Y2Ru3CoSi4 (P-4m2, tetragonal), point defect Co_Ru^0 (site 3 of 3), 30-atom cell by r2SCAN+rVV10 => DOS near E_F (about ±0.4 eV) 0.421 states/eV per atom
CsCl-type TiRu, point defect Mn_Ru, 1 in 16 by DFT-r2SCAN (remark: doubtful: the average over energy may be far from the value at the Fermi level itself, and can even change the other way) => DOS near E_F (about ±0.4 eV) 0.240 states/eV per atom
BaMg2Zn2Ge2 (R-3m, rhombohedral) by SOGGA => DOS near E_F (about ±0.4 eV) 0.250 states/eV per atom
LaAg8Cu4 (C2/m), Pt substituting for Ag (14-fold site), 1 in 16 by DFT-HSE06 => DOS near E_F (about ±0.4 eV) 0.279 states/eV per atom
Hf2Rh (Fd-3m, cubic), point defect Zr_Hf (6-fold site), 1 in 16 by r2SCAN+SOC => DOS near E_F (about ±0.4 eV) 0.797 states/eV per atom
GeSi7 (R-3m) by DFT-PBEsol => DOS near E_F (about ±0.4 eV) 0.462 states/eV per atom
Mo3W3Si2 (R32, rhombohedral) by DFT-r2SCAN => DOS near E_F (about ±0.4 eV) 0.434 states/eV per atom, arithmetic mean of the Voigt and Reuss shear moduli 147.9 GPa, Hill-averaged Young's modulus 377.4 GPa, mixing energy relative to Mo3Si and W3Si in the Pm-3n structure -3.352 meV/atom, ν_H 0.276, polycrystalline longitudinal sound velocity 6.147 km s⁻¹
Ti5Rh3 (P63/mcm, hexagonal) by SCAN => DOS near E_F (about ±0.4 eV) 1.066 states/eV per atom
Y5Au2Sb (I4/mcm, tetragonal), point defect V_Sb^0, 32-atom cell by DFT-r2SCAN => DOS near E_F (about ±0.4 eV) 0.800 states/eV per atom
BiSbAs2 (Pm, monoclinic), point defect Ge_As (next to 2 Bi and 4 Sb), 1 in 16 by DFT-r2SCAN => DOS near E_F (about ±0.4 eV) 0.154 states/eV per atom
Sr2Au (I4/mcm, tetragonal), point defect Cu_Au, 1 in 8 by DFT-PBEsol => DOS near E_F (about ±0.4 eV) 0.794 states/eV per atom
Au3Cd5 (C2/c, monoclinic), point defect Sn_Cd (6-fold site), 1 in 20 by DFT-HSE06 (remark: doubtful) => DOS near E_F (about ±0.4 eV) 0.216 states/eV per atom